First-principles data

1. HfCa<sub>2</sub>O<sub>4</sub> (space group Pbam), (100)-oriented surface, 14.2 Å film: HSE06 ionization potential 6.58 eV